First-principles data

Task: estimate the full matrix elements in PBEsol, on HSE06's bands result for K2Ge2O3 in R-3m (carriers: both).
Answer: full-matrix-element electron mobility 69 cm²/Vs and mobility of holes computed using the full matrix elements 140 cm²/Vs

Task: estimate the DFT (r2SCAN) result for cubic FeCo7 in No. 225.
Answer: site magnetic moment (max.) 2.93 μ_B, saturation magnetisation μ_0M_s 2.07 T, absolute DOS spin polarization at EF 59 % and energy change from FM to the most stable non-FM ordering 184 meV per magnetic atom